According to r2SCAN, Li<sub>2</sub>Ge<sub>2</sub>Se<sub>5</sub> (Cmc2<sub>1</sub>, no. 36) has a formation energy of -0.7 eV per atom.